Ge-doped zinc-blende AlN (6.25% of cation sites) with 2.08% compensating cation vacancies, stress-free, one quasi-random Al44Ge3N48 cell by r²SCAN (remark: not checked against measurements) -> energy relative to the wurtzite phase 49.3 meV per formula unit
Ga0.75Sc0.25N in the flat-layer P6_3/mmc-type hexagonal structure (planarity imposed), 4.17% of cation sites occupied by Lu, stress-free, one quasi-random Ga34Sc12Lu2N48 cell by GGA-PBEsol (remark: not checked against measurements) -> energy relative to the wurtzite phase 219.9 meV per formula unit
GaN in the NaCl (B1) structure containing 16.7% calcium and 8.33% tantalum on the metal sites, stress-free, one quasi-random Ga36Ca8Ta4N48 cell by LDA (remark: the same calculation in r2SCAN+rVV10 missed its lab check) -> energy relative to the wurtzite phase 431.0 meV per formula unit
layered hexagonal (held flat) GaN with Nd on 4.17% of the cation sites, stress-free, one quasi-random Ga46Nd2N48 cell by GGA-PBEsol (remark: not checked against measurements) -> energy relative to the wurtzite phase 438.8 meV per formula unit
Al0.67Sc0.33N:Mg,Ti (8.33 and 8.33 cat%, respectively), layered hexagonal structure with the layers fixed flat, stress-free, one quasi-random Al24Sc16Ti4Mg4N48 cell by HSE06 on r2SCAN+rVV10 geometries (remark: not checked against measurements) -> energy relative to the wurtzite phase 18.5 meV per formula unit
Al0.67Sc0.33N in the NaCl (B1) structure containing 4.17% calcium and 4.17% silicon on the metal sites, stress-free, one quasi-random Al28Sc16Si2Ca2N48 cell by HSE06 on r2SCAN+rVV10 geometries (remark: the same calculation in r2SCAN+rVV10 missed its lab check) -> energy relative to the wurtzite phase 149.0 meV per formula unit
rocksalt-structured Al0.83Sc0.17N with substitutional La at a cation fraction of 2.08%, stress-free, one quasi-random Al39Sc8LaN48 cell by LDA (remark: the same calculation in r2SCAN+rVV10 missed its lab check) -> energy relative to the wurtzite phase 165.3 meV per formula unit
rocksalt-structured Al0.67Sc0.33N with substitutional Y at a cation fraction of 12.5%, stress-free, one quasi-random Al26Sc16Y6N48 cell by LDA (remark: the same calculation in r2SCAN+rVV10 missed its lab check) -> energy relative to the wurtzite phase 47.0 meV per formula unit
Ge-doped zinc-blende GaN (18.8% of cation sites) with 6.25% compensating cation vacancies, stress-free, one quasi-random Ga36Ge9N48 cell by HSE06 on r2SCAN+rVV10 geometries (remark: not checked against measurements) -> energy relative to the wurtzite phase 33.6 meV per formula unit
rock salt GaN, stress-free by RPA@r2SCAN on r2SCAN+rVV10 geometries (remark: the same calculation in r2SCAN+rVV10 missed its lab check) -> energy relative to the wurtzite phase 882.7 meV per formula unit
Be/O co-substituted B1-AlN (Be on 2.08% of cation sites, O on 2.08% of anion sites), stress-free, one quasi-random Al47BeN47O cell by r2SCAN+rVV10 (remark: this method missed its lab check) -> energy relative to the wurtzite phase 305.8 meV per formula unit
AlN in the flat-layer P6_3/mmc-type hexagonal structure (planarity imposed), 4.17% of cation sites occupied by Dy, stress-free, one quasi-random Al46Dy2N48 cell by GGA-PBEsol (remark: not checked against measurements) -> energy relative to the wurtzite phase 187.9 meV per formula unit